HISS run on a-In-Ga-Zn-O (In:Ga:Zn = 2:1:1) containing an H_i defect, realization no. 7 of the 171-atom cell, electron chemical potential at the CBM, atomic reference ½H₂ (remark: a learned potential made the glass; not checked against measurements; includes a lasting rearrangement of the glass) finished: formation energy at the most stable site (charge -1, as a hydroxyl beside two trapped electrons) = -0.28 eV
HSE06 on r²SCAN+rVV10 geometries run on Ca+Ti co-substituted Al₀.₇₅Sc₀.₂₅N in the zinc blende structure (cation site fractions: Ca 8.33%, Ti 8.33%), fully relaxed Al₂₈Sc₁₂Ti₄Ca₄N₄₈ supercell, one special quasi-random structure (remark: this method missed its lab check) finished: calculated band gap (counting any defect levels) = 2.9 eV
ωB97M-V//ωB97X-D3(BJ) run on the gas-phase dissociation MnCp(CO)(PF3) → MnCp(PF3) + CO (remark: not checked against measurements; a ground state's spin is unsure) finished: bond dissociation energy at 0 K = 1.10 eV
PBEsol ΔSCF on r²SCAN geometries run on monoclinic ZrO2 (P21/c), Al on Zr's site next to C on O's site, charge +1, on the O site with 3 Zr at 2.05 to 2.16 Å, atom: C with 2 O at 1.44 to 1.49 Å, 1 Al at 1.92 Å and 1 Zr at 2.39 Å, part of the defect (remark: such values missed their lab check; less sure, as charge may have moved towards the hole) finished: core-level C 1s binding-energy shift (relative to interstitial C at charge +4) = -6.67 eV